Calculated properties

At the r2SCAN+rVV10 level, P63/mmc WSe2(0001) with a F-43m CuI(110) overlayer shows an interfacial work of separation of 0.208 J/m^2, a shortest distance across the interface of 3.77 angstrom and a dipole potential step across the interface of -0.118 eV. At the r2SCAN+rVV10 level, Au(111) on BaO(001) (rock salt structure) (remark: this method failed a lab check: a work of adhesion's change between two substrates) shows an interfacial work of separation of 0.800 J/m^2, an adhesion work (no more than twice the surface energy of the metal) of 0.801 J/m^2 and an angle of contact of 110 deg. At the r2SCAN+rVV10 level, Fm-3m TiN(100) with a P63/mmc MnSb(10-10) overlayer, coincidence cell 2 shows an interfacial work of separation of 0.793 J/m^2, a shortest distance across the interface of 2.91 angstrom and a work function difference (film minus the substrate) of 1.85 eV. At the r2SCAN+rVV10 level, Pm-3m NiAl(111) on I4/m Ga2Te5(100) (remark: this method failed a lab check: work of separation) shows an interfacial work of separation of 1.67 J/m^2.